Calculated properties

Calculations on Ta at the fcc Cu Σ13 (431)[-111] symmetric tilt boundary (one segregated atom for every 0.98 nm² of boundary) with r²SCAN (remark: not checked against measurements) yield a solute energy at the most stable free-surface site on either side of the fracture, relative to substitutional solution in bulk Cu (negative = segregates) of -0.48 eV. Calculations on Nb at the coincidence interface of Cu(111) with Ti-terminated TiN(111) (one solute atom per 0.66 nm², matched at 4:3 surface cells, rotated by 30°, TiN strained by -2.4% and -2.4%) with r²SCAN (remark: not checked against measurements; an idealized interface, with no sites tried inside the TiN; the conductor would break within itself first) yield a free-surface segregation energy in copper, solute on the Cu fracture surface, referenced to a bulk substitutional site (negative if bound) of -0.03 eV. Calculations on Au at the Cu(111)/TaN(0001) coincidence interface with N-terminated WC-type TaN (1 solute per 0.66 nm², 4:3 surface unit cell match, twist angle 30°, TaN strain -0.6% and -0.6%) with r²SCAN (remark: not checked against measurements; an idealized interface, with no sites tried inside the TaN; the fracture surfaces are metastable; the host has moments that may be an artifact) yield a surface segregation energy E_seg^surf relative to substitution in bulk Cu, solute on the TaN fracture surface (negative if bound) of -0.08 eV. Calculations on Zn at the Cu(111)/Al-terminated wurtzite AlN(0001) coincidence interface (1 solute per 0.72 nm², 13:9 surface unit cell match, twist angle 13.9°, AlN strain -2.2% and -2.2%) with r²SCAN (remark: not checked against measurements; an idealized interface, with no sites tried inside the AlN; the conductor would break within itself first; includes a transfer of charge that parted faces wouldn't have) yield a surface segregation energy E_seg^surf relative to substitution in bulk Cu, solute on the AlN fracture surface (negative if bound) of 0.35 eV. Calculations on Bi at the Cu(111)/3C-SiC(111) coincidence interface with Si-terminated SiC (1 solute per 0.72 nm², 13:9 surface unit cell match, twist angle 13.9°, SiC strain -1.4% and -1.4%) with r²SCAN (remark: not checked against measurements; an idealized interface, with no sites tried inside the SiC; the conductor would break within itself first) yield a free-surface segregation energy in copper, solute on the Cu fracture surface, referenced to a bulk substitutional site (negative if bound) of -2.77 eV.